Computed values

Q: What does scalar-relativistic r2SCAN give for an isolated pair of neutral Fe and Nb atoms (lowest electronic state found, positive if the Nb end is positive)?
A: The dipole moment (0.6 Å apart) is 2.01 D, the dipole moment (0.7 Å apart) is 0.71 D, the dipole moment (0.8 Å apart) is 1.26 D, the dipole moment (0.9 Å apart) is 1.48 D, the dipole moment (1 Å apart) is 1.50 D and the dipole moment (1.1 Å apart) is 1.50 D.

Task: estimate the rev-vdW-DF2 result for gaseous Ti(C18H15As)Cl4 (C18H15As has SMILES c1ccc([As](c2ccccc2)c2ccccc2)cc1) (from the crystal with space group P21/c, 4 formula units per primitive cell).
Answer: dipole moment 6.03 D, mean Ti-Cl bond length 2.221 Å and mean Ti-As bond length 2.839 Å

Q: What does scalar-relativistic r2SCAN give for a single gas-phase pair of neutral F and Cr atoms (lowest-energy state found, μ > 0 for Cr(δ+) polarity)?
A: The dipole moment (1.5 Å apart) is 1.50 D.

Task: estimate the scalar-relativistic r2SCAN result for a single gas-phase pair of neutral F and Ru atoms (lowest-energy state found, μ > 0 for Ru(δ+) polarity).
Answer: dipole moment (0.2 Å apart) 0.86 D, dipole moment (0.25 Å apart) 1.36 D, dipole moment (0.3 Å apart) 0.97 D, dipole moment (0.35 Å apart) 0.82 D, dipole moment (0.4 Å apart) 0.59 D and dipole moment (0.45 Å apart) -0.10 D

Task: estimate the ωB97M-V without VV10//ωB97X-D3(BJ) result for gaseous TiCl3Br (name: bromotrichlorotitanium).
Answer: dipole moment 0.13 D

Task: estimate the ωB97M-V without VV10//ωB97X-D3(BJ) result for gaseous SiF(OH)3 (name: fluorotrihydroxysilane).
Answer: dipole moment 2.07 D

Q: What does PBE0-D3(BJ) give for gaseous Li(guan) (guan: N,N'-diisopropyl-2-dimethylamidoguanidinato)?
A: The dipole moment is 1.39 D, the HOMO energy is -5.15 eV, the calculated HOMO-LUMO gap is 4.63 eV, the zero-point energy is 761.6 kJ/mol, the standard entropy at 298 K is 518 J/(mol K) and the harmonic wavenumber of the strongest infrared band is 1535 cm-1.

Q: What does scalar-relativistic r2SCAN give for a single gas-phase pair of neutral Ti and Tc atoms (lowest-energy state found, μ > 0 for Tc(δ+) polarity)?
A: The dipole moment (1.2 Å apart) is -3.05 D, the dipole moment (1.3 Å apart) is -2.69 D, the dipole moment (1.4 Å apart) is -2.13 D, the dipole moment (1.5 Å apart) is -1.62 D, the dipole moment (1.6 Å apart) is -1.26 D and the dipole moment (1.8 Å apart) is -1.01 D.

Q: What does ωB97X-D3(BJ) give for gaseous RuH(SiH3)(CO)3?
A: The dipole moment is 2.18 D.

Task: estimate the PBE0-D3(BJ) result for gaseous cyclo[CH(CH3)CH2CH2CH2CH2CH2].
Answer: dipole moment 0.13 D, HOMO energy -8.20 eV, calculated HOMO-LUMO gap 8.07 eV, zero-point energy 520.7 kJ/mol and standard entropy at 298 K 340 J/(mol K)

Task: estimate the scalar-relativistic r2SCAN result for a single gas-phase pair of neutral Zr and La atoms (lowest-energy state found, μ > 0 for La(δ+) polarity).
Answer: dipole moment (0.8 Å apart) 1.79 D, dipole moment (0.9 Å apart) 3.35 D, dipole moment (1 Å apart) 3.97 D, dipole moment (1.1 Å apart) 3.35 D, dipole moment (1.2 Å apart) 1.02 D and dipole moment (1.3 Å apart) 0.57 D

Q: What does ωB97M-V without VV10//ωB97X-D3(BJ) give for gaseous BMe(OH)2 (name: dihydroxy(methyl)borane)?
A: The dipole moment is 1.49 D.

Q: What does scalar-relativistic r2SCAN give for a single gas-phase pair of neutral Li and Ag atoms (lowest-energy state found, μ > 0 for Ag(δ+) polarity)?
A: The dipole moment (0.1 Å apart) is -0.03 D, the dipole moment (0.125 Å apart) is -0.03 D, the dipole moment (0.15 Å apart) is -0.04 D, the dipole moment (0.2 Å apart) is -0.01 D, the dipole moment (0.25 Å apart) is -1.54 D and the dipole moment (0.3 Å apart) is -1.68 D.

Task: estimate the ωB97M-V without VV10//ωB97X-D3(BJ) result for gaseous Al(iBu)3 (name: triisobutylaluminium (TIBA)).
Answer: dipole moment 0.13 D

Task: estimate the PBE0-D3(BJ) result for gaseous PEtCl2.
Answer: dipole moment 2.31 D, HOMO energy -7.41 eV, calculated HOMO-LUMO gap 6.44 eV, zero-point energy 182.9 kJ/mol, standard entropy at 298 K 350 J/(mol K) and harmonic wavenumber of the strongest infrared band 493 cm-1

Q: What does ωB97M-V without VV10//ωB97X-D3(BJ) give for gaseous Ga(C5Me5)Me2 (name: dimethyl(pentamethylcyclopentadienyl)gallium)?
A: The dipole moment is 0.34 D.